Q: What does unimolecular rate theory on CCSD(T)//PBE0-D3(BJ) give for gaseous CuI (10 Pa in N2 diluent (100 Pa)) (remark: the same calculation in ωB97M-V missed its lab check on main-group rates; the vapour is mostly oligomers, which may decompose faster; faster routes may be missing; the program warned about an electronic state)?
A: The lg(k_upper / s⁻¹) at 100 °C, one-step unimolecular decomposition via monomers, sum over channels is -46.4, the lg(k_upper / s⁻¹) at 200 °C, one-step unimolecular decomposition via monomers, sum over channels is -33.5, the lg(k_upper / s⁻¹) at 300 °C, one-step unimolecular decomposition via monomers, sum over channels is -25.1 and the lg(k_upper / s⁻¹) at 400 °C, one-step unimolecular decomposition via monomers, sum over channels is -19.2.